DFT results

* gaseous HfH(iPr)3, name: hydridotriisopropylhafnium: ωB97M-V//ωB97X-D3(BJ) contribution of carbon 2p atomic orbitals to the molecular orbital that loses an electron on vertical ionization 59 %, contribution of hydrogen 1s atomic orbitals to the molecular orbital that loses an electron on vertical ionization 17 %, contribution of hafnium 5d atomic orbitals to the molecular orbital that loses an electron on vertical ionization 17 %, root-mean-square orbital radius r_rms of the electron removed by vertical ionization 1.7 Å
* Ru (P63/mmc), free-standing 0.7 nm thick (10-10) film, 6 atomic layers, both faces Ru-terminated and cut 0.78 Å above the next layer, with 8.7 H atoms/nm² adsorbed in an ordered layer on the top face, 300 K, current along [0001]: RPBE on rescaled r²SCAN geometries (remark: not checked against measurements; functionals differ widely on its moments) ballistic conductance divided by width (Gb/W) 9.23 G₀/nm, ballistic conductance normalised to cross-sectional area 1.01 ×10¹⁵ S/m², specific ballistic conductance (G/A) divided by its bulk value 0.610, σ/σ_bulk in the constant relaxation time approximation with τ = τ_bulk 0.320, percentage of ballistic conductance carried by majority-spin electrons 49 %, ballistic conductance ratio G/G_clean (same crystallographic direction) 0.756